First-principles data

| compound | symmetry | system | method | remark | result |
|---|---|---|---|---|---|
| monoclinic Ge8 S3 Se4 Te1 | Cm | Sb on the Se site (site 2 of 4), 1 in 12 | DFT (PBEsol) | - | substitutional energy 1.1 eV |
| Pt8Ag | I4/mmm | neutral Pt vacancy (next to 10 Pt), 27-atom cell, Pt-rich | PET-OMat-S (machine-learned potential) | - | formation enthalpy 1.2 eV |
| sinoite (Si2N2O) | - | Cd on the Si site, 1 in 16 | HISS | - | computed maximum gap around the Fermi energy 4.090 eV; computed energy separation between the highest filled and lowest empty states 2.041 eV; total spin magnetic moment of the cell 2 μB; largest on-site spin moment 0.629 μB |
| tetragonal Ag1 Mg1 Rb1 Te2 | I-4m2 | (100) surface, 11.2 Å film | hybrid DFT (HSE06) | - | computed VBM–CBM gap 1.5 eV |
| monoclinic Al1 Ga1 In1 P3 | Cm | - | hybrid DFT (HSE06) | doubtful: it includes the strain energy of another functional's geometry | E_mix (ref. InGa2P3 and InAl2P3, both C2/m) -2.061 meV atom⁻¹ |
| monoclinic Cu1 S2 Y1 | P21/c | neutral H at an interstitial site, 32-atom cell | mBEEF | - | total spin magnetic moment of the cell 1 μB; largest on-site spin moment 0.196 μB |
| Ba2PtAs2 | C2/m | (010) surface, 8.5 Å film | DFT (r2SCAN) | - | N(E) within ~0.2 eV of EF 0.450 states/eV per atom |
| FeIr2 | P21/m | neutral O interstitial, 24-atom cell, Ir-rich | DFT (r2SCAN) | doubtful: it includes the strain energy of another functional's geometry | formation enthalpy 1.9 eV |
| cubic Te1 Zr7 | Fm-3m | P on the Te site, 1 in 4 | r²SCAN+SOC | doubtful: it includes the strain energy of another functional's geometry | substitutional energy 0.2 eV |
| orthorhombic Au1 In8 Ni3 | Ibam | - | hybrid DFT (HSE06) | - | computed VBM–CBM gap 0.0 eV |
| FeCo4Sb4 | I4/m | - | DFT (r2SCAN) | - | N(E) within ~0.4 eV of EF 0.587 states/eV per atom; spin polarisation near the Fermi level -19.07 %; largest on-site spin moment 3.000 μB |
| trigonal As3 B4 Ga2 Sb3 | P3m1 | Si on the B site (site 3 of 4), 1 in 12 | SCAN | doubtful: it includes the strain energy of another functional's geometry | substitutional energy 1.1 eV |
| NaZr2AsTe2 | R-3m | neutral Na-on-Te antisite, 24-atom cell | DFT (PBEsol) | - | N(E) within ~0.4 eV of EF 0.305 states/eV per atom |
| triclinic As6 B1 Ga1 In4 | P1 | Ge on the B site, 1 in 4 | DFT (r2SCAN) | - | lattice parameter a 4.144 Å; unit-cell parameter b 8.219 Å; cell length c 9.347 Å; average distance from the dopant site to its 4 nearest neighbors 2.615 Å; volumetric strain based on volume per atom 1.726 % |
| Ru5NiAl6 | P4/mmm | Fe substituting for Ru (site 3 of 3), 1 in 20 | DFT (PBEsol) | doubtful | total spin magnetic moment of the cell 1.388 μB |
| ScPt2Ag | I4/mmm | Zr substituting for Sc, 1 in 8 | DFT (r2SCAN) | - | lattice parameter a 4.120 Å; cell length c 7.785 Å; average distance from the dopant site to its 12 nearest neighbors 2.866 Å; volumetric strain based on volume per atom 0.277 % |